Computed values

Within r²SCAN, an O atom (bonded to 1 In, 1 Ga and 1 Zn; 3.58 Å from the defect) at an O vacancy (charge 0; the missing O was bonded to 1 Ga and 2 Zn; nearest metals Ga at 1.4 Å, Zn at 1.6 Å, Zn at 2.4 Å, Zn at 3.2 Å and In at 3.5 Å) in InGaZnO4 in a low-density amorphous state at 5.24 g/cm³ (remark: not checked against measurements; a learned potential made the glass; with the core hole its sign may differ) is found to have an initial-state O 1s binding energy relative to the average for oxygen in the defect-free film of 0.30 eV and an initial-state contribution to the O 1s binding energy shift, referenced to the same atom with no defect present of -0.07 eV.